First-principles data

Q: What does DFT-r2SCAN give for monoclinic SnPtY₂ in No. 11?
A: The interband ε2 (3 eV) is 7.8 and the interband ε2 (5 eV) is 9.9.

Q: What does r²SCAN+U shifted to the HSE06 gap give for ZnNiMoO(PO4)2 in Pnma?
A: The calculated onset above band gap is 0.40 eV, the onset of direct absorption at 10 per μm is 3.93 eV, the direct absorption at 589 nm is 0.21 per μm and the efficiency of an ideal solar cell 0.5 μm thick by direct absorption is 10.7 %.

Task: estimate the r²SCAN+SOC result for orthorhombic PdNi₄ in No. 71.
Answer: magnetic anisotropy constant 0.065 MJ/m³, magnetic anisotropy energy 0.0058 meV per magnetic atom and spin magnetisation 0.67 T

Q: What does r²SCAN+rVV10 give for triclinic RuLa₆Br₁₀ in No. 2?
A: The mean Bader charge (La) is 1.63 e, the mean Bader charge (Ru) is -2.36 e and the mean Bader charge (Br) is -0.74 e.

Task: estimate the DFT-r2SCAN result for rhombohedral Sn₂GaPd₄Ca in No. 166.
Answer: volume 19.0 Å³/atom

Task: estimate the DFT-r2SCAN result for tetragonal Al₃CuLa in No. 119.
Answer: formation energy -0.43 eV/atom

Task: estimate the DFT-r2SCAN result for KSc(SeO3)2 in Pnma.
Answer: mean Bader basin volume (K) 19.1 Å³, mean Bader basin volume (Sc) 8.5 Å³, mean Bader basin volume (Se) 16.3 Å³ and mean Bader basin volume (O) 15.4 Å³

Task: estimate the DFT-r2SCAN result for orthorhombic GaRu₂Ca₂ in No. 71.
Answer: field gradient Vzz (Ca) -3.30 ×10²¹ V/m², field gradient's asymmetry (Ca) 0.55, quadrupole coupling size (Ca) 3.26 MHz, highest NQR line (Ca) 0.676 MHz, field gradient Vzz (Ru) 11.5 ×10²¹ V/m² and field gradient's asymmetry (Ru) 0.21

Q: What does DFT-r2SCAN give for monoclinic Ga₈Zn₃La₃ in No. 12?
A: The unscreened plasma energy of free electrons is 4.07 eV, the least unscreened plasma energy over polarisations is 3.24 eV, the lowest plasmon is 13.42 eV, the plasmonic quality −ε1/ε2 at 633 nm is 0.15, the sunlight absorbed by an opaque piece is 35 % and the daylight through a 10 nm film is 16 %.

Q: What does DFT-r2SCAN give for orthorhombic PtNi₅ in No. 65?
A: The mean interband ε2 from 800 to 2500 nm is 35.

Q: What does DFT-r2SCAN give for orthorhombic Cu₅Ni₅Sr₂ in No. 47?
A: The states at the Fermi level is 0.60 per eV per atom.

Task: estimate the DFT-r2SCAN result for monoclinic K₃OsO₆H₂ in No. 11.
Answer: magnetisation 0.067 T

Q: What does DFT-r2SCAN give for tetragonal Sb₂O₂Se in No. 139?
A: The formation energy is -0.87 eV/atom.

Task: estimate the r²SCAN+rVV10 result for monoclinic HgRbSbSe₃ in No. 14.
Answer: distance to the next valence band 0.00 eV

Task: estimate the DFT-r2SCAN result for TmCo5P3 in Pnma.
Answer: largest spin moment within a sphere without 4f moments 1.39 μB and best other order less best altermagnet -1.5 meV per magnetic atom

Task: estimate the r²SCAN+SOC result for monoclinic C₁₂H₂₄Br₂CaN₆O₇ in No. 5.
Answer: valence spin splitting 0.00 meV and conduction spin splitting 1 meV